First-principles data

A small electron polaron in β-Al2Ca3N4 was studied in r²SCAN (remark: no self-trapped carrier was found), where its trapping energy equals 0.00 eV.